DFT results

## otherwise clean germanium(001)-2×1, strained by −1.5% in-plane, reaction SiH2Cl* → SiH2* + Cl* (decomposition of an adsorbed fragment; the group's Cl moves to a surface Ge atom that is three or more bonds from its site, and its Si atom bonds to a surface Ge atom that is two bonds from its site) at the two atoms of one dimer (Ge-SiH2Cl and Ge-Cl), 2.48 nm² slab cell
r2SCAN+rVV10 results
remark: a state with two lone dangling bonds may have a lower, spin-polarized form; the reference surface relaxed to a lower form
length of the newly formed Cl-Ge bond in the product: 2.20 Å
length of the newly formed Si-Ge bond in the product: 2.45 Å